crystal; symmetry; case; method; remark; result
vapor-phase elimination of atomic Cl from CCl2Br2 to give CClBr2; -; -; ωB97M-V//ωB97X-D3(BJ); not checked against measurements; bond dissociation energy at 0 K 2.94 eV
gas-phase dissociative ionization e⁻ + TiEtCl → TiCl + C2H5⁺ + 2 e⁻; -; -; B2GP-PLYP-D3(BJ)//ωB97X-D3(BJ); not checked against measurements; thermochemical threshold energy at 0 K 10.62 eV
uncovered (111) face of iridium; -; "C atom (in C10H8Ru; bonded to H, 2 C and Ru; C-C 1.42 to 1.43 Å, C-Ru 2.18 Å; one of 4 alike) of reacted RuCp2 (split into C10H8Ru (on Ir) and 2 × H (on Ir)), surface concentration Γ = 0.98 nm⁻²"; r²SCAN ΔSCF on r²SCAN+rVV10 geometries; "its lab check passed, but had no case like this; other products may be lower; a charge-transfer final state, so the main line may lie higher"; core-level C 1s binding energy (from the Fermi level, calibrated to one measured line) 285.10 eV
hydroxylated m-ZrO2(-111), bridging OH coverage 4.5 nm⁻²; -; reaction O-H* + SiMe3(NMe2) → O-SiMe3* + HNMe2 (SiMe3(NMe2) = (dimethylamino)trimethylsilane), surface cell area 1.33 nm², p = 10 Pa; transition-state theory on optB88-vdW//r²SCAN+rVV10; "r2SCAN+rVV10 missed its lab check on sticking probabilities; includes a rearrangement of the surface"; "log10 of the net rate per site in s⁻¹, ignoring competing reactions (150 °C) -0.1; log10 of the net rate per site in s⁻¹, ignoring competing reactions (250 °C) -0.6; log10 of the net rate per site in s⁻¹, ignoring competing reactions (350 °C) -1.0; log10 of the net rate per site in s⁻¹, ignoring competing reactions (450 °C) -1.2"
O vacancy holding two H in amorphous In-Ga-Zn oxide (In:Ga:Zn = 1:3:6); -; averaged across sites; HSE06; "a learned potential made the glass; not checked against measurements"; "lowest single-hop barrier (charge 0, from two H on metals to one H on metal and a hydroxyl) 1.21 eV; lowest single-hop barrier (charge 0, H moves among the metals) 0.80 eV"
a free-standing (011) film of 8 cation layers cut from polar orthorhombic (Pca21) HfO2; -; polar axis c, with 1 × (F⁻ added on the positive face and H⁺ added on the negative face) per 37 Å² cell; one-shot HSE06 on r²SCAN+rVV10 orbitals and geometries; "not checked against measurements; sensitive to the arrangement of H; the k-mesh can miss a band edge"; "ionisation energy (polarization's positive face) 8.97 eV; ionisation energy (polarization's negative face) 6.41 eV; electron affinity (polarization's positive face) 3.79 eV; electron affinity (polarization's negative face) 1.23 eV; computed band gap (counting any surface states) 5.18 eV"
GaN(0001), with OH on three in four of the top Ga atoms and H2O on the rest, after replacing 5.7 OH per nm² by Cl; -; reaction OH(surface) + HCl(g) → Cl(surface) + H2O(g), 1.05 nm² cell; RPBE//r²SCAN+rVV10; "not checked against measurements; a rebuilt layer, which a real surface needn't reach; the polar slab has an unscreened field; the starting surface has a lower form"; "mean reaction energy (from zero up to this coverage) -0.40 eV; mean reaction energy (from 2.9 per nm² up to this coverage) -0.41 eV"
Sr3Ti2O7 (Ruddlesden-Popper); -; (001) film clamped to the lattice of SrMoO3, space group Fmm2, the ideal Ruddlesden-Popper cell's axes a ≤ b; PBEsol on r²SCAN+rVV10 geometries; "not checked against measurements; functionals give different space groups"; "mean Born effective charge of Sr along a 2.44 e; mean Born effective charge of Sr along b 2.44 e; mean Born effective charge of Sr along c 2.69 e; mean Born effective charge of Ti along a 6.60 e; mean Born effective charge of Ti along b 6.60 e; mean Born effective charge of Ti along c 5.94 e"
zinc-blende InP; F-43m; interstitial P, charge -1, atom: In with 4 P at 2.46 to 2.59 Å, 2.5 Å from the defect; r2SCAN; -; "Bader charge of In (ground state) 0.78 e; change in the Bader charge of In (from the perfect crystal) -0.04 e"
MoHCp(CO)3/O3 thermal ALD process for Mo on Mo(110); -; doses: 10 Pa for 2 s then 100 Pa for 10 s, with 5 s purges; a mean-field microkinetic model on RPBE//rev-vdW-DF2 (worse than guessing on published processes); "this model missed its lab check; the model has no sink for the precursor's carbon, so any that stays limits growth; saturation is unsure, as dense layers rebuild the surface; near this end, growth that counts as self-limited may still rise with the dose"; lowest temperature of the ALD window (scanned from 50 to 400 °C) 325 °C
surface reaction SiH2N(CH3)2(a) → N(CH3)2(a) + SiH2(a) over Ni-terminated Ni2Si(100) (δ phase, axes b < a < c); -; -; RPBE//rev-vdW-DF2; -; activation barrier from the adsorbed reactant 1.48 eV
H_i near the m-HfO2(001)/a-SiO2 interface; -; d = 0.5 Å from interface 2 into a-SiO2, bonding: 1 O (q = +1), 2 Hf (q = -1); HSE06; "one site in one model; a metastable level; the H stays a proton, with its electrons on the stack's own atoms; this method missed its lab check"; "vertical level above valence band of monoclinic HfO2 (charge 0 to +1) 3.81 eV; relaxation energy after the vertical transition (charge 0 to +1) 1.19 eV; mass-weighted displacement ΔQ between the charge states (+1/0) 4.1 amu^½ Å"
a 3-layer stack of BN in Ab Ba Ab stacking; -; sites lettered from the bottom, anions in capitals; rev-vdW-DF2 with spin-orbit coupling; not checked against measurements; "mean electrostatic potential at layer 2's atoms minus layer 1's (from the bottom) 26.9 mV; mean electrostatic potential at layer 3's atoms minus layer 2's (from the bottom) -26.9 mV"
amorphous In-Zn oxide (In:Zn = 1:5); -; O atom (bonded to 1 In and 3 Zn at 1.97 to 2.06 Å), defect-free, quenched sample 1; r²SCAN with semicore states; "such values missed their lab check; a learned potential made the glass; the sign means little, as η is near 1"; quadrupole coupling C_Q of ¹⁷O -2.25 MHz
interstitial H near the interface of Si3N4 on Si(001); -; 1.0 Å into the Si from interface 1, bonded to 1 N at charge +1, bonded to 1 Si at charge -1, Fermi level at the VBM of Si, against H2 molecules; HISS; "one site in one model; not checked against measurements"; "formation energy (charge +1) -0.49 eV; formation energy (charge 0) 0.78 eV; formation energy (charge -1) 1.63 eV"
amorphous oxide with a metal composition of In:Ga:Zn = 2:3:1; -; "O atom (bonded to 1 In and 2 Ga; to 1 In and 3 Ga without the defect; 3.30 Å from the defect) at interstitial H (charge -1; as a hydroxyl; nearest metals Zn at 2.5 Å, Ga at 2.5 Å, Ga at 2.6 Å, Ga at 2.8 Å and Ga at 3.2 Å)"; r2SCAN; "such values missed their lab check; a learned potential made the glass; metals trap two of the electrons, and in HSE06 such forms are almost never as stable as charge +1"; "quadrupole coupling C_Q of ¹⁷O 5.13 MHz; field-gradient asymmetry η 0.20"